Simulation summary

With r2SCAN+rVV10, we obtain for gaseous InF2I an energy of dimerization per dimer, negative for a bound dimer of -2.15 eV.
Calculations on an Ag interstitial defect (Ag$_\text{i}$) in 4H-SiC (spin magnetic moments of 1 and 0 μB in charge states 0 and -1, respectively, metastable in charge state -1) with HISS (remark: one charge is never the lowest (negative U); such values missed their lab check) yield a reorganization energy in charge state 0, from the optimized geometry of charge state -1 of 0.55 eV, a Huang–Rhys factor in charge state 0, starting from the geometry of charge state -1 of 12, an effective phonon energy at charge 0, 0/-1 configuration coordinate of 40 meV, a reorganization energy in charge state -1, from the optimized geometry of charge state 0 of 0.51 eV, a Huang–Rhys factor in charge state -1, starting from the geometry of charge state 0 of 11 and an effective phonon energy at charge -1, 0/-1 configuration coordinate of 42 meV.
Calculations on a Mg atom (bonded to 6 C, and to 2 O of the surface) of intact adsorbed MgCp2 on amorphous SiO$_2$ bearing 4.1 OH groups per square nanometer (θ = 0.69 nm⁻²) with PBEsol ΔSCF on r2SCAN+rVV10 geometries (remark: not checked against measurements; one small patch, and a learned potential made the glass; the surface is metastable, as it has a lower form; partly dissociated, with a bond stretched by over 18%) yield a core-level Mg 2p3/2 binding-energy shift (relative to Mg bonded to 10 C in gaseous MgCp2) of -0.88 eV.
With HSE06 hybrid DFT, we obtain for single hydrogen atom at an oxygen vacancy site in a-In$_2$O$_3$ (averaged over sites) (remark: a learned potential made the glass; not checked against measurements; in r2SCAN it would probably ionise first at most sites) a minimum one-step diffusion barrier for H hopping between metal neighbors in the +1 charge state of 1.77 eV.
With a collision-limit estimate on PBE0-D3(BJ), we obtain for the gas-phase reaction Si(NEtMe)(OMe)3 → Si(NEtMe)(OMe)2 + OMe (remark: not checked against measurements) a log10 of an upper bound on the high-pressure rate constant in s⁻¹ at 200 °C of -33.5, a log10 of an upper bound on the high-pressure rate constant in s⁻¹ at 300 °C of -24.2 and a log10 of an upper bound on the high-pressure rate constant in s⁻¹ at 400 °C of -17.7.
With HSE06 (partly with r2SCAN force constants) + T-matrix and Boltzmann transport, we obtain for a Co-on-Al substitution (Co$_\text{Al}$) in sapphire (Al$_2$O$_3$) (1 × 10^20 defects per cm^3, each with charge -1 and 3 unpaired electrons, no scattering by free carriers, mean over crystal directions) (remark: the same calculation in r2SCAN missed its lab check on dopants that give free carriers; the defect's scattering is probably a little low; leaves out scattering by the defect's spin or reorientation) a k$_L$ (T = 200 K) of 54.7 W m⁻¹ K⁻¹, a k$_L$ (T = 400 K) of 22.7 W m⁻¹ K⁻¹ and a k$_L$ (T = 600 K) of 15.0 W m⁻¹ K⁻¹.
With ωB97M-V//r2SCAN+rVV10, we obtain for RuCp2 adsorbed on bare bixbyite Y2O3(111) (not dissociated, surface concentration 0.52E14 cm-2) (remark: not checked against measurements) an adsorption energy (negative if bound) of -1.24 eV.
Calculations on BAs (space group F$\bar{4}$3m) (under uniaxial tension along [110], all other stress components relaxed) with r2SCAN meta-GGA yield a transverse strain ε$_⊥$ orthogonal to [001] and the load under an applied tensile strain of 15% of -0.2 %, a transverse strain ε$_⊥$ orthogonal to [001] and the load under an applied tensile strain of 17.5% of -0.1 %, a transverse strain ε$_⊥$ orthogonal to [001] and the load under an applied tensile strain of 20% of -0.2 %, a transverse strain ε$_⊥$ orthogonal to [001] and the load under an applied tensile strain of 22.5% of -0.1 %, a transverse strain ε$_⊥$ orthogonal to [001] and the load under an applied tensile strain of 25% of -0.2 % and a transverse strain ε$_⊥$ orthogonal to [001] and the load under an applied tensile strain of 27.5% of -0.2 %.
With HSE06//r2SCAN+rVV10, we obtain for a GaAs(110) slab with 6.7 HF per nm² adsorbed on its originally bare surface (surface area of 1.35 nm² per cell) (remark: r2SCAN+rVV10 missed its lab check on level shifts) a vacuum-level shift ΔE$_{vac}$ from the unmodified surface, with the slab-interior potential as reference of 1.60 eV.
With ωB97M-V//ωB97X-D3(BJ), we obtain for gaseous NiBr2 (name: nickel dibromide) (remark: not a one-electron transition, so may not be a spectrum's first strong band) an energy change of the anion on relaxation from the neutral geometry of -0.05 eV.
With HSE06 (relaxed in HSE06), we obtain for one added water molecule (whole or as two hydroxyls) in amorphous In-Ga oxide (In:Ga = 3:1) (at a site beside a void where it rests at charge 0 as two hydroxyls, with O bonded to Ga at 1.95 Å, In at 2.14 Å, In at 2.30 Å, and O bonded to Ga at 1.88 Å, In at 2.24 Å) (remark: a learned potential made the glass; not checked against measurements, and a related check on crystals missed; one site in one model; includes a lasting rearrangement of the glass) an energy of the hydroxyl pair with respect to the undissociated molecule of -0.85 eV.
With r2SCAN meta-GGA, we obtain for substitutional O_N in a TiN(111)/o-Hf$_{0.5}$Zr$_{0.5}$O$_2$/TiN(111) stack (electrode side of interface 1, 1.2 Å from the interface, 6 Ti neighbours, 6.3×10¹³ /cm²) (remark: one site in one model; not checked against measurements) a defect formation energy, E$_F$ set by the metal electrode, μ from the total energies of the O$_2$ and N$_2$ molecules of -1.33 eV.